Formula & Space group & System & Method & Result \\
\hline
Cs2YAcS4 & P2/m & - & r²SCAN+rVV10 & energy above the convex hull 27 meV atom⁻¹; E$_{coh}$ per atom 4.91 eV/atom; density 4.66 g/cm³; E$_{form}$ (SOC) -2.159 eV/atom \\
Zr3RhO & Cmcm & - & r2SCAN & small-sphere absorption in water over the 400–700 nm range 17 μm²/μm³; small-sphere absorption in water over the 700–1350 nm range 4.7 μm²/μm³ \\
Sn2MoO6 & P42/mnm & 119Sn Mössbauer spectrum & r2SCAN & Sn isomer shift relative to CaSnO$_{3}$ or SnO$_{2}$ 0.17 mm/s; quadrupole splitting ΔE$_{Q}$ of Sn -0.53 mm/s; EFG tensor eigenvalue V$_{zz}$ for Sn 6.43 ×10²¹ V/m²; quadrupole asymmetry parameter for tin 0.08 \\
BaLaAs$_{2}$Se$_{6}$ & P2$_{1}$/c & - & r²SCAN+rVV10 & electron density-of-states effective mass 1.6 m_e; conduction-band effective DOS at room temperature 5.1e+19 cm⁻³; energy of the next conduction band above the lowest one 0.00 eV; m$_{h}$* 1.3 m_e; density of states effective mass of holes 1.7 m_e; valence band effective density of states N$_{v}$ at room temperature 5.7e+19 cm⁻³ \\
Ba$_{2}$Ag$_{4}$Bi$_{3}$Sb (barium silver bismuth antimonide) & P$\bar{4}$m2 & - & r²SCAN+rVV10 & small-sphere absorption in water over the 400–700 nm range 14 μm²/μm³; small-sphere absorption in water over the 700–1350 nm range 9.2 μm²/μm³ \\
Na$_{3}$Sr$_{2}$PaSe$_{6}$ (sodium strontium protactinium selenide) & C2/m & - & r²SCAN+rVV10 & energy above the convex hull 0.0 meV atom⁻¹; E$_{coh}$ per atom 4.34 eV/atom; density 4.79 g/cm³; E$_{form}$ (SOC) -1.821 eV/atom \\
Sc$_{6}$AsTe$_{3}$Se$_{2}$ & C2/m & - & r2SCAN & shear elastic modulus 43.7 GPa; elastic modulus (E) 110 GPa; Poisson ratio (ν) 0.26; density 5.35 g/cm³; modulus of hydrostatic compression 75.5 GPa; A^U 0.89 \\
BiGaTe (bismuth gallium telluride) & Pm & - & r²SCAN+rVV10 & density of states effective mass of holes 1.0 m_e; valence band effective density of states N$_{v}$ at room temperature 2.6e+19 cm⁻³; energy separation between the two highest valence bands 0.19 eV \\